compound; space group; case; method; result
Ti3Sn; Pm-3m; ε_biax = +0.8% in the (001) plane; PET-OMat-S (machine-learned potential); "energy relative to the unstrained cell -0.086 meV/atom; mean in-plane stress, positive in tension 0.006 GPa"
V2MoO8; Cmm2; +1% uniaxial strain along [001]; PBEsol; "energy relative to the unstrained cell 0.159 meV/atom; uniaxial stress, positive in tension 0.379 GPa"
Ga2AlN3; Imm2; ε_biax = +1% in the (001) plane; PBEsol; "energy relative to the unstrained cell 1.723 meV/atom; mean in-plane stress, positive in tension 2.524 GPa"
AgInTe2; I-42d; -1.6% biaxial strain in the (100) plane; r2SCAN; "energy relative to the unstrained cell 2.275 meV/atom; mean in-plane stress, positive in tension -0.676 GPa"